Simulation summary

PBEsol gives trigonal Ta2NbC3 (space group P-3m1) a c33 of 571.7 GPa, a c44 of 269.2 GPa, a Poisson's ratio (Voigt–Reuss–Hill average) of 0.229, an aggregate compressional wave velocity VP of 7.155 km s⁻¹, a shear sound speed (polycrystalline) of 4.242 km s⁻¹ and a Debye temperature from elastic wave velocities of 629.6 K.

PBE gives hexagonal MoSiC2 (space group P6_3mc) a c33 of 429.5 GPa, a c44 of 76.92 GPa, a Poisson's ratio (Voigt–Reuss–Hill average) of 0.294, an aggregate compressional wave velocity VP of 8.127 km s⁻¹, a shear sound speed (polycrystalline) of 4.393 km s⁻¹ and a Debye temperature from elastic wave velocities of 642.3 K.